compound & symmetry & case & functional & remark & result \\
\hline
cubic Al1 Ni1 & Pm-3m, no. 221 & 0.2 at.% Al-rich & RPBE + dilute-defect thermodynamics & the same calculation in r2SCAN missed its lab check on diffusion in compounds; a lower path may exist & total effective activation energy for diffusion by vacancy pairs (divacancies) at 300 °C, formation plus migration 2.94 eV; apparent activation energy for interstitial-mediated diffusion at 300 °C, Al interstitial, formation plus migration 4.71 eV \\
gaseous ReCp(CO)2(OH2) & - & - & ωB97M-V//PBE0-D3(BJ) & - & spin multiplicity of the ground state 1 \\
baddeleyite-type HfO2 & - & hydrogen-nitrogen pair (H_{i}–N_{i}), charge +2, C1 symmetry, local vibrational mode: the highest of 4, mainly a stretch of N-H & PBEsol at r²SCAN's lattice & the structure may be metastable in r2SCAN & harmonic wavenumber ν̃ 3064 cm-1 \\
amorphous gallium-zinc oxide (5:1 Ga:Zn) & - & O atom (bonded to 2 Ga and 2 Zn; to 2 Ga and 1 Zn without the defect; 3.42 Å from the defect) at an O vacancy holding two H (charge +2; as one H on metal and a hydroxyl; the missing O was bonded to 2 Ga and 2 Zn; nearest metals Ga at 1.8 Å, Zn at 2.2 Å, Ga at 2.3 Å, Zn at 2.5 Å and Ga at 3.2 Å) & LAK on r²SCAN geometries & such values missed their lab check; a learned potential made the glass & ¹⁷O quadrupole coupling constant (C_Q) -2.67 MHz \\
diamond cubic Si & - & germanium at an interstitial site, charge 0, atom: Si with 4 Si at 2.34 to 2.48 Å and 1 Ge at 2.54 Å, bonded to the defect's own Si & r²SCAN ΔSCF & such values missed their lab check; one k-point can split like atoms by about 0.3 eV; the frozen core may make Si's shifts 10 to 20% too large & ΔBE(Si 2p) vs. defect-free bulk 0.33 eV; Si 2p initial-state CLS vs. defect-free bulk 0.45 eV; final-state contribution to the Si 2p core-level shift relative to the perfect crystal -0.12 eV \\
amorphous In-Ga-Zn oxide (In:Ga:Zn = 2:1:1) & - & O atom (neighbours In at 2.06 Å (which has 5 O), In at 2.10 Å (5 O), In at 2.13 Å (6 O); 2.87 Å from the defect) at an O vacancy holding one H (charge -1; as H on metal; the missing O was bonded to 3 In and 1 Ga; nearest metals In at 1.8 Å, In at 2.4 Å, Ga at 2.6 Å, In at 3.5 Å and In at 3.6 Å) & r²SCAN ΔSCF & not checked against measurements; a learned potential made the glass; it may ionize in a larger cell; metals trap two of the electrons, and in HSE06 such forms are almost never as stable as charge +1; includes a lasting rearrangement of the glass; without the cell's charged background, about 0.2 eV higher per unit of positive charge & O 1s chemical shift in binding energy, referenced to the average of all O sites in the defect-free film -0.47 eV \\
a 3-atom Ag cluster on Ru(0001) & - & lowest heaped or upright form & r²SCAN+rVV10 & the program warned about an electronic state; the heaped form may be barely stable, or a saddle & minimum Ag-Ag interatomic distance in the cluster 2.66 Å; min. distance to a surface ruthenium atom 2.73 Å; net Bader charge of the cluster 0.01 e; Hirshfeld-partitioned net spin moment on the supported cluster 0.0 μB; binding energy of the cluster to the surface, relative to the free cluster in the same frozen geometry (positive if bound) 5.06 eV \\
a-Si3N4 with an areal density of 4.3 per nm² for NH2 and 4.3 per nm² for NH & - & reaction N-H* + Ru(PhEt)(Et-chd) → N-Ru(Et-chd)(PhEt·H)* (Ru(PhEt)(Et-chd) = (1-ethyl-1,4-cyclohexadiene)(ethylbenzene)ruthenium) at a full inhibitor layer of acetylacetone (enol) (bound by Hacac + NH2* → C5H7O2* + NH3; 3.4 per nm²), less one molecule per cell,, slab cell with a surface area of 1.16 nm² & r²SCAN+rVV10 & not checked against measurements; its edge-sharing tetrahedra may be unusually reactive; one patch of a glass that a learned potential made; the slab has a lower form & reaction energy with the products still adsorbed, referenced to the separated reactants 1.92 eV \\
tetragonal P42/nmc Hf0.5Zr0.5O2 with Zn substituting 3.12% of the cation sites and charge-compensating vacancies on 1.56% of the O sites & - & film constrained in plane to the (111) net of the polar phase, biaxially strained by -2%, own lowest-energy orientation, alloy modeled by one Zr16Hf15ZnO63 SQS & DFT-r2SCAN & not checked against measurements; the tetragonal cell is distorted, and is tetragonal only on average & minimum pseudocubic lattice parameter 5.088 Å; length of the middle pseudocubic axis 5.105 Å; longest pseudocubic lattice parameter 5.263 Å \\
wurtzite AlN alloyed with Zn and Si at 16.7% and 16.7% of the cation sites, respectively & - & (0001) monodomain film, in-plane biaxial strain -2%, a single quasi-random Al32Zn8Si8N48 configuration & DFT-r2SCAN & the same calculation in r2SCAN+rVV10 missed its lab check & clamped-film piezoelectric coefficient d33,f along the film normal 1.91 pm/V \\
free-standing ZrO2 slab (parent phase: tetragonal P42/nmc, orientation: (101), cation layers: 2) & - & planes indexed using lattice constants 3.6, 3.6, 5.2 Å, after adsorption of 4 H2O on each face of the 45 Å² cell & r²SCAN+rVV10 & not checked against measurements & average M–OH bond length for surface OH coordinated to 3 cations 2.38 Å; mean QTAIM charge of surface OH with 3 nearest-neighbour cations -0.72 e; average M–H2O bond length for surface H2O coordinated to 1 cation 2.47 Å; average Bader charge of surface H2O bonded to 1 cation -0.02 e \\
a-ZrO2/a-Al2O3 interface with a nearby oxygen vacancy & - & at a depth of 2.0 Å in amorphous Al2O3 from interface 2, with 3 Al and 1 Zr nearest neighbors & DFT-HSE06 & one site in one model & M_tot (spin) for charge state +1 1 μB; closest Al–Al distance across the vacancy at charge +1 2.83 Å; Hirshfeld spin population of the most spin-polarized atom, Zr, charge state +1 0.28 μB \\
single Ru atom on freestanding 1H-NbS2 monolayer with one S vacancy in the top S layer & - & relaxed adsorption configuration, approached from below & rev-vdW-DF2 & the same calculation in r2SCAN+rVV10 missed its lab check & z − z_mid, with z_mid the mid-plane of the sheet -2.00 Å \\
Co/1H-WS2 free-standing monolayer with two adjacent top-face S monovacancies (one Co atom) & - & - & RPBE on r²SCAN+rVV10 geometries & not checked against measurements & through-sheet diffusion barrier from above, starting at the landing site 3.40 eV; penetration barrier from below, relative to the landing site 2.16 eV \\
LaAlSi2 & P-3m1 & r2SCAN structure & LAK + Boltzmann transport with a constant mean free path & not checked against measurements & transverse orbital magnetoresistance Δρ/ρ at Bλ = 100 T nm (averaged over three axes) 2.1 %; transverse orbital magnetoresistance Δρ/ρ at Bλ = 1000 T nm (averaged over three axes) 73 %; longitudinal Lorentz-force magnetoresistance Δρ/ρ0 (three-axis mean, B × mean free path = 100 T nm) 1.6 %; longitudinal Lorentz-force magnetoresistance Δρ/ρ0 (three-axis mean, B × mean free path = 1000 T nm) 26 % \\
Si-N bond-breaking reaction between the SiON model cluster Si(OSiH3)3-NHSiH3 and water in aqueous solution & - & 3 additional explicit water molecules, pure water, associative mechanism & ωB97M-V/C-PCM//B3LYP-D4 & this method missed its lab check; the change with temperature is unreliable; ωB97M-V's Si-N barriers are far below those from measured etch rates & common logarithm of the transition-state theory (TST) rate per bond per second in pure water at 80 °C -2.3; common logarithm of the transition-state theory (TST) rate per bond per second in pure water at 160 °C -1.5 \\